With r²SCAN + a Boltzmann size-effect model, we obtain for Li2PtIn [F-43m, #216] ((111) surface orientation, in-plane transport direction orthogonal to [10-1], no grain boundaries, purely diffuse surface scattering) (remark: not checked against measurements; its bulk resistivity comes from a calculation that missed its lab check) a ρ_film (5 nm, 295 K) of 17.4 micro-ohm cm, a ρ_film (10 nm, 295 K) of 13.2 micro-ohm cm and a ρ_film (20 nm, 295 K) of 10.9 micro-ohm cm.

With r²SCAN on r²SCAN+rVV10 geometries, we obtain for the reaction Zr-O + H2 → Zr-H + H-O of one molecule with one Zr-O bond in ZrO2 (amorphous) (one typical bond, r = 2.12 Å, θ(Zr–O–Zr) = 107°/108° to it, nearest neighbors of attacked Zr: 7 O, of leaving O: 3 Zr) (remark: barely checked against measurements; a learned potential made the glass; other bonds change too; probably about 0.2 eV too low, to judge by coupled cluster on molecules; the search is unsure in glasses with a metal; the attacked bond doesn't fully break) a relative TS energy ΔETS (w.r.t. the gas-phase reactant and guest-free glass) of 2.43 eV and a reaction barrier measured from the molecule's most stable state beside the bond of 1.08 eV.

Calculations on an N atom (bonded to H and 2 C) of intact adsorbed pyrrole on bare (100)-oriented silicon surface with asymmetric dimers in a primitive (2×2) pattern (θ = 0.85 nm⁻²) with PBEsol ΔSCF on r²SCAN+rVV10 geometries (remark: not checked against measurements) yield a core-level N 1s binding-energy shift (relative to N bonded to H and 2 C in gaseous pyrrole) of -2.54 eV.

With PBE0-D3(BJ) on r²SCAN+rVV10 geometries, we obtain for one N2 molecule in hydrogenated amorphous silicon nitride (a-SiN:H, 20 at.% H, Si44N62H26 supercell) (at the bottleneck of one simulation cell, in a ring of 9 Si and 9 N, centered 1.68 Å from the nearest atom of the unperturbed glass, shortest contact N–H 2.06 Å) (remark: not checked against measurements; the glass is a bond-switching model; for the intact gas, which may also react with the glass) a bottleneck energy of the easiest permeation path through the glass, relative to the permeant in vacuum of 1.09 eV and an Ea for diffusion (highest transition state on the easiest route through the glass vs. the most stable site) of 1.49 eV.